| Crystal | System | Method | Remark | ¹⁷O quadrupolar coupling constant C_Q [MHz] |
|---|---|---|---|---|
| amorphous InGaZnO4 generated with a cooling rate of 3 K/ps | O atom (bonded to 2 In and 3 Zn; to 2 In and 2 Zn without the defect; 2.48 Å from the defect) at an O vacancy holding one H (charge +1; as H on metal; the missing O was bonded to 1 In, 1 Ga and 2 Zn; nearest metals Zn at 1.7 Å, Zn at 1.8 Å, Ga at 2.1 Å, In at 3.0 Å and Zn at 3.2 Å) | LAK on r2SCAN geometries | such values missed their lab check; a learned potential made the glass; includes a lasting rearrangement of the glass | 1.70 |